BaGaGeH [P3m1, #156], fixed SrGaGeH cell / DFT (PBEsol) / ⟨d<sub>NN</sub>⟩ (Ba site, 3-fold coordination) 2.477 Å